DFT results

Formula	Space group	Method	Computed band gap Eg [eV]
monoclinic Li₁₂AuPa₃Se₁₆	C2, #5	hybrid DFT (HSE06)	1.12